amorphous Si$_{2}$N$_{2}$O with one added Li atom, defect charge 0, ensemble average over cells by HSE06 on r²SCAN geometries (remark: not checked against measurements; a learned potential made the glass; charge or spin leaves the guest in some cells; the guest binds to a flaw of the glass in some cells) => diffusion barrier for 10 Å of travel starting at the global-minimum site 1.46 eV
polar orthorhombic (Pca2_1) HfO$_{2}$, La on 12.5% of cation sites, Ce on 6.25% of cation sites, compensating O vacancies on 3.12% of O sites, zero pressure, one Hf$_{26}$La$_{4}$Ce$_{2}$O$_{62}$ SQS by r²SCAN+rVV10 (remark: not checked against measurements; the polar phase is strongly distorted) => a 5.266 Å, cell length b 5.150 Å, c-axis lattice parameter 5.154 Å
reaction AlH3(N(CH3)3)(g) + 1/2 [RhCl3]2(g) → Rh(s) + AlCl3(g) + N(CH3)3(g) + 3/2 H2(g) by r²SCAN+rVV10//rev-vdW-DF2 (remark: this method missed its lab check, putting depositions too far uphill) => reaction energy without zero-point or thermal corrections -4.72 eV, thermodynamic driving force as ΔG of reaction at 200 °C, each gas at 1 bar -5.91 eV, thermodynamic driving force as ΔG of reaction at 300 °C, each gas at 1 bar -6.14 eV, thermodynamic driving force as ΔG of reaction at 400 °C, each gas at 1 bar -6.37 eV
amorphous Ir80N20, melt-quenched by PBEsol (remark: some light atoms bonded to each other; a learned potential made the glass) => N–N distance of closest approach 1.14 Å, d$_{min}$(N–Ir) 1.77 Å, Ir–Ir distance of closest approach 2.39 Å
Cu3 cluster on freestanding monolayer MoS$_{2}$ with one in 16 top S atoms missing, before reaction with the surface by r²SCAN+rVV10 (remark: this method missed its lab check) => energy of the heaped or upright form less the flat-lying form 0.24 eV
polar orthorhombic (Pca21) Hf$_{0.5}$Zr$_{0.5}$O$_{2}$ with Co on 3.12% of the cation sites and compensating vacancies on 1.56% of the O sites, stress-free, one SQS (Zr$_{16}$Hf$_{15}$CoO$_{63}$), homogeneous switching, polar layers become spacers and spacers become polar by r2SCAN (remark: not checked against measurements) => barrier height for polarization switching 55.3 meV per formula unit, energy difference between the reversed and initial states at fixed dopant positions 18.6 meV per formula unit, spontaneous polarization P$_{s}$ (half the switched charge along c) 48.5 μC/cm2
amorphous HfO$_{2}$ with 6.7 OH groups/nm², C atom (bonded to 2 H and 2 C; one of 2 alike) of intact adsorbed butanal, areal coverage of 0.84 per square nanometer by r²SCAN on r²SCAN+rVV10 geometries (remark: one small patch, and a learned potential made the glass; a bond of the surface opens) => Bader charge on C in the ground state 0.02 e, Bader charge on core-ionised C, counting the hole's positive charge -1.08 e, core-hole-induced increase in the adsorbate's Bader electron count (overestimates CT) 0.14, peak-to-peak variation of the initial-state carbon 1s shift among like atoms 0.12 eV
Ti adatom on free-standing monolayer GaSe by HSE06 (remark: the same atoms are lower as another defect; such sites, shapes and spins missed their lab check) => separation between the Ti atom and its closest neighbour, Se, for q = -1 2.29 Å, Ti Bader charge, charge state -1 1.30 e
thermal ALD of CuAl2 on Al-terminated θ-CuAl2(001) from [CuCl]3, then Al(N(CH3)2)3, then H2, doses: 10 Pa for 2 s then 100 Pa for 10 s then 100 Pa for 10 s, with 5 s purges by a mean-field microkinetic model on r²SCAN+rVV10//rev-vdW-DF2 (worse than guessing on published processes) (remark: this model missed its lab check; growth from the precursor alone may be false; saturation is unsure, as dense layers rebuild the surface; unlimited, CVD-like growth from an endless supply of gas, off the film's composition, with solid C favoured; the amount may depend on the film's assumed reach) => net GPC (Al, 400 °C) 33 atoms/nm², net GPC (Cu, 400 °C) 32 atoms/nm²
two-atom system of uncharged H and Al in free space, lowest-energy electronic solution found, vs. two non-interacting atoms by scalar-relativistic LDA (remark: not checked against measurements) => interaction energy at a separation of 0.05 Å 2741.8 eV, interaction energy at a separation of 0.07 Å 1769.1 eV, interaction energy at a separation of 0.1 Å 1072.4 eV, interaction energy at a separation of 0.125 Å 762.0 eV, interaction energy at a separation of 0.15 Å 564.0 eV, interaction energy at a separation of 0.2 Å 335.5 eV
clean (0001) surface of ruthenium, reaction Ru(cymene)(chd) → Ru(cymene)* + chd* (Ru(cymene)(chd) = (1,3-cyclohexadiene)(p-cymene)ruthenium), 1.01 nm² surface unit cell by r²SCAN+rVV10 (remark: this method missed its lab check on barriers; a higher saddle may lie on the way; crowded by its periodic images; the adsorbed molecule has a nearly broken bond) => activation barrier relative to the adsorbed state 0.56 eV
gaseous Ru(CH3CH)Cp(CO)2 by ωB97M-V//ωB97X-D3(BJ) => 2S + 1 of the lowest-energy spin state 2
Si$_{2}$N$_{2}$O (disilicon dinitride oxide) [#36], aluminum-vacancy pair ($\mathrm{Al_{Si}}$–$\mathrm{V_{O}}$), charge +1, atom: Al with 3 N at 1.75 to 1.76 Å, part of the defect by HSE06 ΔSCF on r²SCAN geometries (remark: such values missed their lab check, which had only other elements) => Al 2p XPS chemical shift vs. Al on the Si site (q = -1) 2.18 eV
Si$_{3}$Ge in the P-4m2 structure with 12.5% In occupancy of the Ge sublattice (1.5×10²¹ cm⁻³), chemically ordered alloy, periodic neutral impurities, r2SCAN lattice of the undoped host, spin-orbit coupling neglected by TASK on r²SCAN geometries (remark: not checked against measurements) => penetration of the Fermi level into the valence band 0.439 eV, E$_{CBM}$ − E$_{F}$ 0.992 eV
SiH3(NMe2) adsorbed on TiN(111), with a full layer of O in the places of the next N, and H on one O in three, coverage 1.08 per nm², intact by r²SCAN+rVV10 (remark: not checked against measurements; an idealized termination) => adsorbate binding energy E$_{b}$ (more negative = stronger binding) -0.94 eV
clean Si(001)-2×1, band of the rock of SiH3 bonded to Ge (2 modes per cell) at the reacting site after the step SiH4(g) → SiH3* + H* (at neighbouring atoms of two dimers in one row (bare Si and bare Ge)), 2.4 nm² cell by rev-vdW-DF2 (remark: the product may have lower forms) => harmonic freq. (intensity-weighted avg.) 488 cm^-1